First-principles data

HSE06 predicts that interstitial Ir in α-quartz SiO2 (space group P3221) (charge 0, spin 1/2, about C1 symmetry, nucleus: Si with 4 O at 1.61 to 1.63 Å, 2.67 Å from the atom with the most spin) (remark: the isotropic part lacks core polarization) has an A$_{iso}$(²⁹Si) of -3.64 MHz and an anisotropic ²⁹Si hyperfine constant b (A∥ = a + 2b) of -0.62 MHz.

HSE06 predicts that a $\mathrm{Si_{C}}$-$\mathrm{Si_{C}}$ pair in 4H-SiC (4H polytype, charge +1, spin 1/2, on the hexagonal site of C and the hexagonal site of C, about Cs symmetry, nucleus: Si with 3 C at 1.86 to 1.87 Å and 1 Si at 2.22 Å, 2.22 Å from the atom with the most spin, mean of 2 alike) (remark: the isotropic part lacks core polarization) has an A$_{iso}$(²⁹Si) of -48.7 MHz and an anisotropic ²⁹Si hyperfine constant b (A∥ = a + 2b) of -16.0 MHz.

DD-PBE0 on HSE06 geometries predicts that the $\mathrm{Tc_{Si}}$ defect in β-Si$_{3}$N$_{4}$ (space group P6$_{3}$/m) (charge +1, spin 1, about Cs symmetry, nucleus: Si with 4 N at 1.72 to 1.75 Å, 3.09 Å from the atom with the most spin, mean of 2 alike) (remark: the isotropic part lacks core polarization) has an A$_{iso}$(²⁹Si) of -8.45 MHz and an anisotropic ²⁹Si hyperfine constant b (A∥ = a + 2b) of -0.87 MHz.

HSE06 gives the $\mathrm{Cd_{Si}}$ defect in zinc-blende SiGe (an ordered alloy, charge -1, spin 1/2, about Cs symmetry, nucleus: Si with 4 Ge at 2.39 to 2.41 Å, 6.2 Å from the atom with the most spin, mean of 2 alike) (remark: sensitive to the k-mesh; the isotropic part lacks core polarization) an A$_{iso}$(²⁹Si) of -10.1 MHz and an anisotropic ²⁹Si hyperfine constant b (A∥ = a + 2b) of -3.67 MHz.

PBEsol on HSE06 geometries gives a $\mathrm{Au_{Si}}$-$\mathrm{Ge_{Si}}$ pair in diamond cubic Si (charge 0, spin 3/2, about C3v symmetry, nucleus: Si with 3 Si at 2.35 Å and 1 Ge at 2.38 Å, 3.96 Å from the atom with the most spin, mean of 3 alike) (remark: the ground state is unsure; the isotropic part lacks core polarization) an A$_{iso}$(²⁹Si) of -3.27 MHz and an anisotropic ²⁹Si hyperfine constant b (A∥ = a + 2b) of -1.43 MHz.

r2SCAN on HSE06 geometries predicts that a $\mathrm{Al_{Si}}$-$\mathrm{B_{Si}}$ pair in hafnon (HfSiO$_{4}$) (charge -1, spin 1/2, about Cs symmetry, nucleus: Si with 4 O at 1.63 to 1.64 Å, 4.15 Å from the atom with the most spin) (remark: the isotropic part lacks core polarization) has an A$_{iso}$(²⁹Si) of 0.81 MHz and an anisotropic ²⁹Si hyperfine constant b (A∥ = a + 2b) of -0.16 MHz.